We ran r2SCAN on Rh8CuNi (P4/mmm) (at 4 GPa) and found that its V/N is 13 Å3/atom.
When C$_{6}$H$_{6}$Cl$_{6}$FeO$_{9}$Ru$_{2}$ (P$\bar{1}$) is calculated with TASK, the maximum atom-resolved spin moment is 3.722 μ_B.
When CsAcSe$_{2}$ (P6$_{3}$/mmc) (on the lattice of CsAcTe2) is calculated with r2SCAN, the bulk elastic modulus is 12 GPa.
We ran r²SCAN+rVV10 on V$_{2}$O$_{5}$ (I4/mmm) (on the lattice of Nb2O5) and found that its DOS within ~0.4 eV of E$_{F}$ is 0.225 states/eV per atom and its maximum atom-resolved spin moment is 0.523 μ_B.
When HfZr5N6 (P-62m) is calculated with HISS+SOC, the DOS within ~0.4 eV of E$_{F}$ is 0.396 states/eV per atom.
We ran rev-vdW-DF2 on InSeBr (P63mc) and found that its V/N is 29 Å3/atom.
We ran HSE06 on CdHg$_{3}$MgSe$_{5}$ (C222$_{1}$) and found that its V/N is 29 Å3/atom.
We ran r²SCAN+D3(BJ) on C$_{6}$H$_{9}$N$_{3}$S$_{2}$ (P2$_{1}$) (at 0.5 GPa) and found that its average electron effective mass is 2.30 mₑ.
When In$_{4}$Se$_{3}$S$_{2}$ (C2/m) is calculated with r2SCAN, the DOS within ~0.2 eV of E$_{F}$ is 0.241 states/eV per atom.
We ran vdW-DF on Nb$_{2}$VSe$_{4}$Te$_{2}$ (P3m1) and found that its DOS within ~0.2 eV of E$_{F}$ is 0.828 states/eV per atom, its spin polarisation in the vicinity of the Fermi level is 7.75 % and its maximum atom-resolved spin moment is 1.170 μ_B.
When C$_{2}$H$_{6}$IP (Pbca) is calculated with LDA (remark: doubtful: it includes the strain energy of another functional's geometry), the formation enthalpy is -0.2 eV atom⁻¹.
We ran rVV10 on VCdBr4 (C2/m) (spins up-up-down) and found that its maximum atom-resolved spin moment is 2.477 μ_B and its energy with respect to the calculation started from parallel spins is -7.239 meV per V atom.
When wurtz-stannite MgCu$_{2}$SiSe$_{4}$ (+4.5% biaxial strain in the (010) plane) is calculated with BLYP, the hole effective mass (harmonic mean over directions) is 0.742 mₑ.
We ran PET-OMAD-S (machine-learned potential) on Cu$_{3}$Sb (P6$_{3}$/mmc) and found that its V/N is 14 Å3/atom.
When V$_{2}$PdAu (P4/mmm) is calculated with HSE06, the computed electronic band gap is 0.0 eV.
When CoIn$_{2}$ (Fm$\bar{3}$m) is calculated with OFR2, the DOS within ~0.2 eV of E$_{F}$ is 0.789 states/eV per atom and the average Fermi velocity is 5.224 10⁵ m/s.
When InVO$_{4}$ (I4$_{1}$/a) (+1.5% shear strain between [100] and [001]) is calculated with rMS-RPBEl, the average electron effective mass is 1.06 mₑ.
We ran PET-MAD-S 1.6 (machine-learned potential) on MgTiGa$_{2}$ (P4/mmm) (remark: without LO-TO splitting) and found that its highest phonon wavenumber at q = 0 (without LO–TO splitting) is 311 1/cm.
When KAgH$_{3}$ (I4/mmm) is calculated with PBEsol (remark: without LO-TO splitting), the highest phonon wavenumber at q = 0 (without LO–TO splitting) is 1345 1/cm.
We ran r2SCAN on CdSnO3 (R-3c) (-1% biaxial strain in the (0001) plane) and found that its V/N is 12 Å3/atom.
When Ag$_{2}$Zn$_{3}$Ga$_{3}$ (R32) is calculated with r2SCAN, the formation enthalpy is 0.0 eV atom⁻¹.
We ran PBEsol+DMFT on Hf$_{2}$Co$_{6}$C (Fm$\bar{3}$m) and found that its largest lasting magnetic moment of any d shell in the paramagnetic regime is 0.230 μ_B, its max. instantaneous d moment is 1.419 μ_B and its quasiparticle mass enhancement is 1.510.
We ran B3LYP on Sr$_{2}$Li$_{2}$STeF$_{2}$ (P4mm) and found that its computed electronic band gap is 3.7 eV.
When rhombohedral Lu$_{6}$MoO$_{12}$ (R$\bar{3}$) (on the lattice of Y6MoO12) is calculated with HSE06, the mean NN distance is 2.082 angstrom and the average Lu-site bond length (7 nearest neighbors) is 2.344 angstrom.